{"compound": "MnWO4", "space_group": "Cmcm", "system": "neutral O interstitial, 36-atom cell", "method": "r2SCAN+rVV10", "remark": "not the ground state", "net spin moment of the cell [μB]": 28, "largest spin moment on one atom [μB]": 4.320}
{"compound": "intermetallic HfTiBi", "space_group": "Pnma", "system": "neutral Bi antisite on the Hf site (BiHf), cell size N_atoms = 24", "method": "SOGGA11", "density of states within about 0.4 eV of the Fermi level [states/eV per atom]": 0.827}
{"compound": "RuMn3S6", "space_group": "R-3", "method": "DFT-PBEsol", "remark": "not the ground state", "lattice constant a [Å]": 5.667, "lattice constant c [Å]": 16.24}
{"compound": "intermetallic Sc₃Pd₂In₃", "space_group": "P-62m", "method": "r2SCAN+SOC", "density of states within about 0.4 eV of the Fermi level [states/eV per atom]": 0.546}
{"compound": "intermetallic LaRhAl₂", "system": "(001) thin film, around 11 Å in thickness, indices relative to the ordered structure's axes, outermost Al exchanged for Ga", "method": "DFT-HSE06", "calculated band gap [eV]": 0.00}
{"compound": "intermetallic NbMo₂", "space_group": "P-3m1", "method": "DFT (LDA)", "remark": "doubtful: it includes the strain energy of another functional's geometry", "formation energy [eV per atom]": -0.08}
{"compound": "gold indium tin antimonide (Au₂In₂SnSb)", "space_group": "P-4m2", "system": "substitutional Ge on the Sb site (GeSb), site fraction 1/4", "method": "DFT-PBEsol", "substitution energy [eV]": 0.08}
{"compound": "intermetallic IrCo₄Pt(10-10) surface", "space_group": "P-3m1", "system": "9.0-Å-thick slab", "method": "DFT-r2SCAN", "net magnetic moment [μB per atom]": 1.44}
{"compound": "F₈Ge₂Sn", "system": "neutral Sn antisite on the Ge site (SnGe) in a sheet, cell size N_atoms = 33", "method": "vdW-DF2", "remark": "doubtful", "ionization potential [eV]": 7.38}
{"compound": "CuCoS2", "space_group": "R-3m", "method": "MACE-MPA-0 (machine-learned potential)", "lowest optical phonon at the zone centre (negative if imaginary) [cm⁻¹]": 83.42}
{"compound": "Ag₄AuCuN₂Te₈", "space_group": "P-4", "method": "DFT-PBEsol", "density of states within about 0.4 eV of the Fermi level [states/eV per atom]": 0.492, "highest zone-centre vibration of the computed cell [cm⁻¹]": 374.3}
{"compound": "niobium tungsten molybdenum sulfide (NbW₂MoS₈)", "space_group": "Imm2", "system": "neutral S vacancy (VS) (site 3 of 4), cell size N_atoms = 24", "method": "rVV10", "density of states within about 0.4 eV of the Fermi level [states/eV per atom]": 0.383}
{"compound": "Fe₂O₇P₂", "space_group": "C2/m", "method": "DFT-HSE06", "remark": "doubtful", "calculated widest gap near the Fermi level [eV]": 3.720}
{"compound": "barium bismuth telluride (Ba₈Bi₅Te)", "space_group": "I-4", "system": "neutral interstitial C atom (Cᵢ), 28-site supercell, all Δμ = 0 relative to the elemental phases", "method": "DFT-HSE06", "remark": "doubtful: it includes the strain energy of another functional's geometry", "formation energy [eV]": 3.44}
{"compound": "fluorite-type PtAl2", "space_group": "Fm-3m", "system": "W substituting for Pt, 1 in 8", "method": "TM", "density of states within about 0.4 eV of the Fermi level [states/eV per atom]": 0.468}
{"compound": "tin telluride (SnTe)", "space_group": "P-3m1", "system": "neutral interstitial F atom (Fᵢ), tellurium-rich, 36 atoms/cell", "method": "DFT-r2SCAN", "remark": "doubtful", "formation energy [eV]": -3.03}